Computed values

formula	case	functional	remark	result
gas-phase reaction Ru(CO)4(NH3) → Ru(CO)4 + NH3	-	ωB97M-V//PBE0-D3(BJ)	this method missed its lab check	bond-breaking enthalpy at 298 K 88.4 kJ mol⁻¹; Δ_rG (298 K, 1 bar) 44 kJ mol⁻¹; Δ_rG (500 K, 1 bar) 13 kJ mol⁻¹; Δ_rG (700 K, 1 bar) -18 kJ mol⁻¹
the gas-phase reaction Ti(NEtMe)(OMe)3 → Ti(OMe)3 + NEtMe	-	r2SCAN-D4//PBE0-D3(BJ)	not checked against measurements	bond-breaking enthalpy at 298 K 292.5 kJ mol⁻¹
gas-phase reaction ScCl2(NMe2) → ScCl2 + NMe2	-	ωB97M-V//PBE0-D3(BJ)	not checked against measurements	bond-breaking enthalpy at 298 K 365.7 kJ mol⁻¹; Δ_rG (298 K, 1 bar) 312 kJ mol⁻¹; Δ_rG (500 K, 1 bar) 274 kJ mol⁻¹; Δ_rG (700 K, 1 bar) 237 kJ mol⁻¹
gas-phase reaction GeMe3F → GeMe3 + F	-	PBE0-D3(BJ)	-	bond-breaking enthalpy at 298 K 545.0 kJ mol⁻¹; ΔS(298 K, 1 bar) for the reaction 141 J/(mol K)
gas-phase reaction V(SMe)4 → V(SMe)3 + SMe	-	ωB97M(2)//PBE0-D3(BJ)	not checked against measurements	bond-breaking enthalpy at 298 K 287.1 kJ mol⁻¹
the gas-phase reaction ReO3(OtBu) → ReO3 + OtBu	-	PBE0-D3(BJ)	not checked against measurements	bond-breaking enthalpy at 298 K 411.0 kJ mol⁻¹; ΔS(298 K, 1 bar) for the reaction 182 J/(mol K)
gas-phase reaction AlCl2(NC4H8) → AlCl2 + NC4H8	NC4H8: pyrrolidino	CCSD(T)//PBE0-D3(BJ)	not checked against measurements	bond-breaking enthalpy at 298 K 390.1 kJ mol⁻¹
gas-phase reaction SrMe2 → SrMe + Me	-	r2SCAN-D4//PBE0-D3(BJ)	not checked against measurements	bond-breaking enthalpy at 298 K 175.8 kJ mol⁻¹